Cs4SnPb3I12 (space group #6); PET-OMat-S (machine-learned potential); transverse speed of sound in a polycrystal 0.953 km/s; elastic Debye temperature 87.02 K
Tl2SrPbI6 (space group #12); PET-MAD-S 1.6 (machine-learned potential); transverse speed of sound in a polycrystal 1.076 km/s; elastic Debye temperature 102.4 K
Mg3ZnS3Te (space group Amm2); MACE-MPA-0 (machine-learned potential); transverse speed of sound in a polycrystal 2.268 km/s; elastic Debye temperature 260.1 K
ordered Ba0.25Sr0.75F2 (space group #221); PET-MAD-S 1.6+D3(BJ) (machine-learned potential); transverse speed of sound in a polycrystal 2.776 km/s; elastic Debye temperature 359.0 K
In2AlGaP2As2 (space group Fmm2); DFT (PBEsol); transverse speed of sound in a polycrystal 2.767 km/s; elastic Debye temperature 318.4 K
Cu7Au2Zn3 (space group #150); PET-OMAD-S (machine-learned potential); transverse speed of sound in a polycrystal 1.800 km/s; elastic Debye temperature 257.9 K
HfZr3Si4Se2S2 (space group #107); PET-OMAD-S (machine-learned potential); transverse speed of sound in a polycrystal 3.486 km/s; elastic Debye temperature 445.7 K
ordered Si0.375Ge0.625 (space group #215); DFT-LDA; transverse speed of sound in a polycrystal 3.696 km/s; elastic Debye temperature 441.3 K
Ca4SnPbO8 (space group #10); MACE-MPA-0 (machine-learned potential); transverse speed of sound in a polycrystal 3.255 km/s; elastic Debye temperature 449.1 K
Mg6SeSTe4 (space group #8); PET-OMat-S (machine-learned potential); transverse speed of sound in a polycrystal 2.731 km/s; elastic Debye temperature 311.5 K
Ru4AlGe3 (space group Im-3m); DFT (PBE); transverse speed of sound in a polycrystal 2.826 km/s; elastic Debye temperature 393.8 K
HfSnSi2O8 (space group #119); MACE-MPA-0+D3(BJ) (machine-learned potential); transverse speed of sound in a polycrystal 3.934 km/s; elastic Debye temperature 592.0 K
Sc8AlInN10 (space group #83); MACE-MPA-0 (machine-learned potential); transverse speed of sound in a polycrystal 5.559 km/s; elastic Debye temperature 814.9 K
Ca2HfSnO6 (space group #14); SevenNet-l3i5+D3(BJ) (machine-learned potential); transverse speed of sound in a polycrystal 3.694 km/s; elastic Debye temperature 525.6 K
ordered PdSi0.5Ge0.5 (space group #26); MACE-MPA-0 (machine-learned potential); transverse speed of sound in a polycrystal 2.436 km/s; elastic Debye temperature 325.7 K
Mg2CdC3N6 (space group #12); PET-MAD-S 1.6 (machine-learned potential); transverse speed of sound in a polycrystal 3.356 km/s; elastic Debye temperature 494.3 K
Ba4F4BrClI2 (space group #107); r2SCAN meta-GGA; transverse speed of sound in a polycrystal 1.751 km/s; elastic Debye temperature 192.0 K
TiSiO4 (titanium orthosilicate) (space group #65); DFT (PBE); transverse speed of sound in a polycrystal 5.911 km/s; elastic Debye temperature 928.5 K
LaCuPt4 (space group #65); PET-OMat-S (machine-learned potential); transverse speed of sound in a polycrystal 1.998 km/s; elastic Debye temperature 252.9 K
ordered Al0.75Ga0.25Sb (space group #215); PET-OMat-S (machine-learned potential); transverse speed of sound in a polycrystal 2.571 km/s; elastic Debye temperature 273.0 K
HfZrTiGeO8 (space group P2); SevenNet-0 (machine-learned potential); transverse speed of sound in a polycrystal 2.643 km/s; elastic Debye temperature 379.3 K
Ag3Pd (space group #221); DFT (PBEsol); transverse speed of sound in a polycrystal 1.916 km/s; elastic Debye temperature 254.8 K
Na4Zn3HgAs4 (space group #121); PET-OMat-S (machine-learned potential); transverse speed of sound in a polycrystal 1.819 km/s; elastic Debye temperature 216.1 K
InGa4AsP4 (space group #82); GFN1-xTB (tight binding); transverse speed of sound in a polycrystal 2.894 km/s; elastic Debye temperature 337.1 K